Calculated properties

We ran GFN1-xTB (tight binding) on gallium aluminum phosphide (GaAl6P7) (space group R3m) (uniaxial strain ε = +2% along [1-100]) and found that its E_strain is 2.648 meV/atom and its σ_uniaxial (tensile > 0) is 1.979 GPa.
We ran DFT-PBE on indium gallium aluminum arsenide (InGaAlAs3) (space group P3m1) (-4.5% (0001) biaxial strain) and found that its E_strain is 47.27 meV/atom and its direction-averaged in-plane stress σip (positive for tension) is -6.930 GPa.